CsAlH₂(100) slab (Cmcm, orthorhombic), 11.9 Å film / vdW-DF (remark: doubtful: it includes the strain energy of another functional's geometry) / surface energy γ: 0.43 J/m²
Sc₂Cu₂In(101) slab (P4/mbm, tetragonal), 12.3 Å film / BEEF-vdW (remark: doubtful: it includes the strain energy of another functional's geometry) / surface energy γ: 1.39 J/m²
Ta₂Nb₅(110) slab (I4/mmm, tetragonal), 6.9 Å film / PBEsol / surface energy γ: 2.41 J/m²
PdAuIn₂(110) slab (P4/mmm, tetragonal), 7.0 Å film / HSE06 (remark: doubtful: it includes the strain energy of another functional's geometry) / surface energy γ: 0.60 J/m²
TiSnS4 (P21/c), (001) surface, 6.1 Å film / HISS (remark: doubtful: it includes the strain energy of another functional's geometry) / surface energy γ: -0.29 J/m²
Ag8Cu (R-3), (0001) surface, 20.8 Å film / PBEsol / surface energy γ: 0.99 J/m²
MoNi₅(101̄0) slab (P6̄2m, hexagonal), 11.3 Å film / HSE06 (remark: doubtful: it includes the strain energy of another functional's geometry) / surface energy γ: 2.42 J/m²
LaYNi₂Ge₄(110) slab (Amm2, orthorhombic), 5.9 Å film / SevenNet-0 (machine-learned potential) / surface energy γ: 0.93 J/m²
Pt₂Ni₅(100) slab (C2/m, monoclinic), 4.0 Å film / PBEsol / surface energy γ: 2.69 J/m²
Sc3BiS6 (P21/m), (010) surface, 7.5 Å film / PBEsol / surface energy γ: 0.68 J/m²
SnPtO4 (Cmmm), (100) surface, 16.3 Å film / SevenNet-0 (machine-learned potential) / surface energy γ: 0.87 J/m²
CaPdBi(100) slab (Pnma, orthorhombic), 3.7 Å film / PBEsol / surface energy γ: 0.84 J/m²
Ge2STe (P21/m), (100) surface, 17.3 Å film / r²SCAN (remark: doubtful: the cells may differ in a second way, such as a distortion that only some of them made, so their differences needn't come from the stated change) / surface energy γ: 0.02 J/m²
CoPtF₆(101̄0) slab (R3̄, rhombohedral), 7.2 Å film / r²SCAN / surface energy γ: 0.90 J/m²
Nb2Ru3Al (P4/mmm), (110) surface, 4.4 Å film / MACE-MPA-0 (machine-learned potential) / surface energy γ: 1.90 J/m²
SrCa2Zn2 (I4/mmm), (100) surface, 7.4 Å film / PBEsol / surface energy γ: 0.51 J/m²
Al₂SiTe(110) slab (I4̄2d, tetragonal), 18.9 Å film / LDA (remark: doubtful: it includes the strain energy of another functional's geometry) / surface energy γ: 0.78 J/m²
Sc4GeO8 (C2/m), (100) surface, 5.0 Å film / r2SCAN+D3(BJ)-ATM / surface energy γ: 1.32 J/m²
SrAg5In (I-4m2), (100) surface, 7.2 Å film / SevenNet-0 (machine-learned potential) / surface energy γ: 0.66 J/m²
L12 NbRu₃(311) slab, 3.5 Å film / PBEsol / surface energy γ: 3.24 J/m²
NbIrB₃(001) slab (Cmcm, orthorhombic), 9.5 Å film / mBEEF (remark: doubtful: it includes the strain energy of another functional's geometry) / surface energy γ: 2.55 J/m²
perovskite YVO₃(001) slab (Pnma, orthorhombic), 10.4 Å film / HSE06 (remark: doubtful: it includes the strain energy of another functional's geometry) / surface energy γ: 1.55 J/m²
Mg₄ZnGa(110) slab (P4/mmm, tetragonal), 4.6 Å film / HSE06 (remark: doubtful: it includes the strain energy of another functional's geometry) / surface energy γ: 0.71 J/m²
CdSn₄Te₅(100) slab (I4/m, tetragonal), 14.8 Å film / HSE06 (remark: doubtful: it includes the strain energy of another functional's geometry) / surface energy γ: 0.21 J/m²
Ti2Ga5 (P4/mbm), (100) surface, 9.0 Å film / r2SCAN+SOC (remark: doubtful: it includes the strain energy of another functional's geometry) / surface energy γ: 1.61 J/m²
CsZnAs(010) slab (C2/m, monoclinic), 10.4 Å film / LDA+U (remark: doubtful: it includes the strain energy of another functional's geometry) / surface energy γ: 0.54 J/m²
Ag₈In₃(110) slab (C2/m, monoclinic), 7.4 Å film / HSE06 (remark: doubtful: it includes the strain energy of another functional's geometry) / surface energy γ: 0.78 J/m²
CdSiN₂(010) slab (Pna2₁, orthorhombic), 13.3 Å film / LDA / surface energy γ: 2.12 J/m²
Ba2Sr2Zn (I4/mmm), (110) surface, 8.7 Å film / HSE06 (remark: doubtful: it includes the strain energy of another functional's geometry) / surface energy γ: 0.36 J/m²
HfPd₃Al₂(101̄0) slab (P3̄m1, trigonal), 7.7 Å film / PBEsol / surface energy γ: 1.81 J/m²
Ni₆AuZn₅(001) slab (P2/m, monoclinic), 18.7 Å film / LDA (remark: doubtful: it includes the strain energy of another functional's geometry) / surface energy γ: 1.95 J/m²
Sc₃RhCu₂(101̄0) slab (P3̄m1, trigonal), 3.9 Å film / HSE06 (remark: doubtful: it includes the strain energy of another functional's geometry) / surface energy γ: 1.53 J/m²